trigonal Zr3SnS4Se4 (space group P3m1) / EV93 (remark: doubtful: the gap is so narrow that the bands may be crossed or inverted) / calculated Eg^dir: 0.042 eV
ilmenite-type ZnGeO3 (space group R-3), +2.25% shear strain between [0001] and [1-100] / DFT-HSE06 / calculated Eg^dir: 4.596 eV / strain energy: 0.521 meV/atom / shear stress component: 0.687 GPa
tetragonal Ba5As2OTe (space group P4/mmm) / DFT-HSE06 / calculated Eg^dir: 1.133 eV / Voigt–Reuss–Hill shear modulus: 21.27 GPa / E_Hill: 53.38 GPa / elastic stiffness coefficient c11: 77.22 GPa / elastic stiffness coefficient c12: 18.93 GPa / elastic stiffness coefficient c13: 18.31 GPa
monoclinic C3BrN (space group P2_1/m), at 8 GPa / HSE06+D3 / calculated Eg^dir: 3.938 eV